Within HISS, B on C's site with added H near the interface of SiO2 on the polar faces of 4H-SiC (3.8 Å into the 4H-SiC from interface 1, the Si face, (0001), of 4H-SiC against SiO2) (remark: one site in one model; the passivant doesn't stay bonded at the defect; the same calculation in HSE06 missed its lab check) is found to have a (0/-2) charge transition level above the VBM of 4H-SiC of 3.26 eV.